First-principles data

compound; space group; case; functional; remark; electronic density of states near the Fermi level (within about 0.4 eV) [states/eV per atom]
AgZr2; I4/mmm; In incorporated on the Ag sublattice, 20% In; r2SCAN; doubtful: it relaxed to a cell whose proportions differ from the given one's by over 8%; 0.799